{"formula": "xenotime YPO₄", "sg": "I4₁/amd, tetragonal", "xc": "AFQMC on cohesion (against r2SCAN)", "auxiliary-field quantum Monte Carlo correction to the cohesive energy [eV/atom]": 0.03}
{"formula": "orthorhombic ZrNiIr", "sg": "Imma, orthorhombic", "xc": "r2SCAN meta-GGA", "net magnetization [μB per atom]": 0.00}
{"formula": "monoclinic NaPr₂RuO₆", "sg": "P2₁/c, monoclinic", "xc": "r2SCAN+rVV10", "heat of formation [eV/atom]": -2.65}
{"formula": "triclinic RaSi₇P₁₀", "sg": "P1, triclinic", "xc": "r2SCAN meta-GGA", "net magnetization [μB per atom]": 0.00}